Calculated properties

Task: estimate the rev-vdW-DF2 result for the reaction MoO2Br* → MoOBr* + O* on Mo(321) (remark: this method puts whole depositions too far uphill).
Answer: reaction energy (each species adsorbed separately) -0.38 eV

Task: estimate the ωB97M-V//r2SCAN+rVV10 result for SiBr4 adsorbed on bare Si(100), with buckled dimers (p(2×2)) (coverage 0.85 per nm², intact) (remark: the same calculation in r2SCAN+rVV10 missed its lab check; at best metastable, as a reacted form is lower in r2SCAN+rVV10).
Answer: adsorption energy (negative if bound) -0.69 eV